According to r²SCAN, LaPd2Cu in R-3m has an interband ε2 (0.5 eV) of 38, an interband ε2 (0.75 eV) of 35, an interband ε2 (1 eV) of 28, an interband ε2 (1.25 eV) of 21, an interband ε2 (1.5 eV) of 18 and an interband ε2 (2 eV) of 17.

At the r²SCAN level, V2RhPt in P4/mmm shows an interband ε2 (3 eV) of 22 and an interband ε2 (5 eV) of 9.0.

According to r²SCAN, V2CrSi in Ama2 has an interband ε2 (0.5 eV) of 90, an interband ε2 (0.75 eV) of 60, an interband ε2 (1 eV) of 57, an interband ε2 (1.25 eV) of 47, an interband ε2 (1.5 eV) of 38 and an interband ε2 (2 eV) of 36.

At the r²SCAN level, Pd2Pt9Zn in P4/mmm shows an interband ε2 (0.5 eV) of 156, an interband ε2 (0.75 eV) of 104, an interband ε2 (1 eV) of 64, an interband ε2 (1.25 eV) of 46, an interband ε2 (1.5 eV) of 34 and an interband ε2 (2 eV) of 22.

At the r²SCAN level, ScMgRhIn3 in Pmma shows an interband ε2 (3 eV) of 17 and an interband ε2 (5 eV) of 7.1.

At the r²SCAN level, LiN in Immm shows an interband ε2 (3 eV) of 0.84 and an interband ε2 (5 eV) of 1.3.

According to r²SCAN, YPd3Cu2 in P6/mmm has an interband ε2 (0.5 eV) of 34, an interband ε2 (0.75 eV) of 44, an interband ε2 (1 eV) of 40, an interband ε2 (1.25 eV) of 35, an interband ε2 (1.5 eV) of 26 and an interband ε2 (2 eV) of 23.

According to r²SCAN, FeRhCu in P4/nmm has an interband ε2 (3 eV) of 16 and an interband ε2 (5 eV) of 6.4.

According to r²SCAN, Nb14S5 in Pnma has an interband ε2 (0.5 eV) of 109, an interband ε2 (0.75 eV) of 76, an interband ε2 (1 eV) of 60, an interband ε2 (1.25 eV) of 45, an interband ε2 (1.5 eV) of 36 and an interband ε2 (2 eV) of 27.

According to r²SCAN, SrRuIrP2 in I-4m2 has an interband ε2 (3 eV) of 11 and an interband ε2 (5 eV) of 6.5.

According to r²SCAN, Mg2Ir3Ga2 in R-3m has an interband ε2 (0.5 eV) of 75, an interband ε2 (0.75 eV) of 49, an interband ε2 (1 eV) of 38, an interband ε2 (1.25 eV) of 28, an interband ε2 (1.5 eV) of 24 and an interband ε2 (2 eV) of 18.

At the r²SCAN level, Y2RhIr in P4/mmm shows an interband ε2 (0.5 eV) of 85, an interband ε2 (0.75 eV) of 56, an interband ε2 (1 eV) of 33, an interband ε2 (1.25 eV) of 22, an interband ε2 (1.5 eV) of 15 and an interband ε2 (2 eV) of 9.0.

According to r²SCAN, Fe3Ge in I4/mmm has an interband ε2 (3 eV) of 16 and an interband ε2 (5 eV) of 7.5.

According to r²SCAN, Dy2NiAs2 in P6_3/mmc has an interband ε2 (0.5 eV) of 1.8, an interband ε2 (0.75 eV) of 8.1, an interband ε2 (1 eV) of 15, an interband ε2 (1.25 eV) of 26, an interband ε2 (1.5 eV) of 16 and an interband ε2 (2 eV) of 9.8.

At the r²SCAN level, YAuSi in P6_3/mmc shows an interband ε2 (0.5 eV) of 33, an interband ε2 (0.75 eV) of 41, an interband ε2 (1 eV) of 28, an interband ε2 (1.25 eV) of 23, an interband ε2 (1.5 eV) of 17 and an interband ε2 (2 eV) of 13.

At the r²SCAN level, Ca2Pd5Zn12 in R-3m shows an interband ε2 (3 eV) of 6.8 and an interband ε2 (5 eV) of 5.2.